Calculations on O on N's site in C10H8N6Se2Zn (Cmce) (site 8f at 0 0.1 0.86, in equilibrium with the phases into which the crystal would decompose) with r2SCAN+rVV10 with HSE06 band edges yield a defect formation energy E^f for a mid-gap Fermi level of 1.33 eV.
Calculations on C on P's site in LaAs2P3 (P21/m) (site 4f at 0.38 0.59 0.02, in the growth that favours it most) with r2SCAN with HSE06 band edges yield a defect formation energy E^f for a mid-gap Fermi level of 1.84 eV.